Computed values

According to r2SCAN meta-GGA, interstitial H in PtSn4 in Ccce has a binding energy E_b of one inserted H atom of -0.68 eV, a relaxation volume Ω_rel of an interstitial hydrogen atom of 7.4 Å³ and a total magnetic moment of the cell with one extra H atom relative to the pristine cell of 0.00 Bohr magnetons.
At the r2SCAN+U level, an interstitial hydrogen atom in Li₃MgMnAl₃O₈ in R3̄m shows a binding energy E_b of one inserted H atom of -2.79 eV, a relaxation volume Ω_rel of an interstitial hydrogen atom of 4.5 Å³ and a total magnetic moment of the cell with one extra H atom relative to the pristine cell of 1 Bohr magnetons.